formula, case, method, remark, result
bare Ru(0001), "reaction [C12H28NSi]* + HfCl4 → Cl* + [C12H28NSi]HfCl3* at a full inhibitor layer of (dimethylamino)dimethyl(octyl)silane (bound by SiMe2(nOct)(NMe2) → SiC12H28N* + ½ H2; 1.9 per nm²), less one molecule per cell,, 1.57 nm² cell", rev-vdW-DF2//r2SCAN+rVV10, not checked against measurements; the reference layer relaxed to a lower form, reaction energy (from the separated reactants to the adsorbed products) -0.30 eV
amorphous Al2O3 with 7.2×10¹⁴ OH/cm², "reaction [C6H6N]* + GaCl3 → Cl* + [C6H6N]GaCl2 at a full inhibitor layer of aniline (bound by aniline + OH* → C6H6N* + H2O; 4.5 per nm²), less one molecule per cell,, 1.11 nm² cell", ωB97M-V//r2SCAN+rVV10, not checked against measurements; one patch of a glass that a learned potential made; the slab has a lower form, reaction energy (from the separated reactants to the separated products) 0.35 eV
dried amorphous SiO2 surface exposing strained Si sites (free OH density 1.4 nm⁻²), "reaction [C4H9S]* + Ru(tmm)(CO)3 → [C4H9S]Ru(tmm)(CO)2* + CO (Ru(tmm)(CO)3 = tricarbonyl(trimethylenemethane)ruthenium) at a full inhibitor layer of butanethiol (bound by BuSH → C4H9S* + H*; 0.7 per nm²), 1.45 nm² cell", HSE06-D3(BJ)//r2SCAN+rVV10, not checked against measurements; one patch of a glass that a learned potential made; the slab has a lower form, reaction energy (from the separated reactants to the adsorbed products) 0.13 eV; reaction energy (from the separated reactants to the separated products) 0.36 eV
amorphous TiO2 at an OH density of 4.1 per nm² on which Mo(cht)(CO)3 has bound as O-Mo(CO)3(cht·H)* by taking H from a surface O-H*, "reaction Mo(CO)3(cht·H)* + H2 → Mo(CO)2(cht·H)(H2)* + CO, 1.46 nm² cell", rev-vdW-DF2//r2SCAN+rVV10, not checked against measurements; one patch of a glass that a learned potential made, reaction energy (from the separated reactants to the adsorbed products) 0.74 eV; reaction energy (from the separated reactants to the separated products) 1.05 eV; desorption energy of the gaseous product 0.31 eV
bare Mo(110), "reaction Si(OH)(OtBu)3 → Si(OtBu)3* + OH* (Si(OH)(OtBu)3 = tris(tert-butoxy)(hydroxy)silane) at a full inhibitor layer of (dimethylamino)trimethylsilane (bound by SiMe3(NMe2) → SiC5H14N* + ½ H2; 2.0 per nm²), 1.54 nm² cell", r2SCAN+rVV10, "not checked against measurements; a product has no bond to the surface, and might desorb; other bonds change too; the inhibitors move aside, over an unknown barrier", reaction energy (from the separated reactants to the adsorbed products) -1.32 eV
clean Cu(110), "reaction C5H14NSi* → CH2* + C4H12NSi* at a full inhibitor layer of (dimethylamino)trimethylsilane (bound by SiMe3(NMe2) → SiC5H14N* + ½ H2; 1.9 per nm²), 1.08 nm² cell", RPBE//r2SCAN+rVV10, r2SCAN+rVV10 missed its lab check on layers' densities and losses; the products may lie far above their lowest places, reaction energy (to the adsorbed products) 1.33 eV
amorphous MoO3 with 4.1 OH per nm² (a model of molybdenum's native oxide), "reaction O-H* + MoO2Cl2 → O-MoO2Cl* + HCl at a full inhibitor layer of ethanol (bound by EtOH + OH* → C2H5O* + H2O; 3.4 per nm²), 1.46 nm² cell", HSE06-D3(BJ)//r2SCAN+rVV10, not checked against measurements; one patch of a glass that a learned potential made, reaction energy (from the separated reactants to the adsorbed products) 0.16 eV
"amorphous Si2N2O with 1.7 NH2, 3.4 OH and 3.4 NH per nm²", "reaction Mo(PhEt)2 → Mo(PhEt)* + PhEt (Mo(PhEt)2 = bis(ethylbenzene)molybdenum), 1.18 nm² cell", rev-vdW-DF2//r2SCAN+rVV10, not checked against measurements; a structure isn't fully relaxed; its edge-sharing tetrahedra may be unusually reactive; one patch of a glass that a learned potential made; the slab has a lower form, reaction energy (from the separated reactants to the separated products) 1.59 eV
clean W(110), "reaction MoCl5 → MoCl4* + Cl* at a full inhibitor layer of phenol (bound by phenol → C6H5O* + ½ H2; 2.7 per nm²), 1.48 nm² cell", r2SCAN+rVV10, "not checked against measurements; other bonds change too; the inhibitors move aside, over an unknown barrier", reaction energy (from the separated reactants to the adsorbed products) -2.16 eV
amorphous HfO2 with 6.7×10¹⁴ OH/cm², "reaction C2H6ClOSi* + H* → C2H7ClOSi at a full inhibitor layer of dichlorodimethylsilane (bound by SiMe2Cl2 + H* → SiC2H6Cl* + HCl; 3.3 per nm²), 1.19 nm² cell", r2SCAN+rVV10, this method missed its lab check on layers' densities and losses; one patch of a glass that a learned potential made, reaction energy (to the adsorbed products) 0.63 eV; reaction energy (to the separated products) 1.57 eV; desorption energy of the gaseous product 0.93 eV
"pristine NiSi(010) in the Pnma setting, where b is the smallest lattice parameter", "reaction Mo(CO)6 → MoC5O5* + CO*, 1.13 nm² cell", rev-vdW-DF2//r2SCAN+rVV10, not checked against measurements; the slab has a lower form, reaction energy (from the separated reactants to the adsorbed products) -1.79 eV
clean TiN(100), "reaction GaMe3 → GaMe2* + Me* (GaMe3 = trimethylgallium) at a full inhibitor layer of butanethiol (bound by BuSH → C4H9S* + ½ H2; 5.6 per nm²), less one molecule per cell,, 1.78 nm² cell", optB88-vdW//r2SCAN+rVV10, "not checked against measurements; the inhibitors move aside, over an unknown barrier; the reference layer relaxed to a lower form", reaction energy (from the separated reactants to the adsorbed products) 0.76 eV